HSE06 predicts that a neutral zinc vacancy in Sc4IrNi2Zn [R-3m, #166] (supercell size: 32 atoms, reference: pure elements) (remark: doubtful: it includes the strain energy of another functional's geometry) has a formation energy of 0.8 eV. optB88-vdW predicts that substitutional antimony on the arsenic site in AlAs [P42/mnm, #136] (1 of 16 replaced) (remark: doubtful: it includes the strain energy of another functional's geometry) has a substitution energy of 0.9 eV.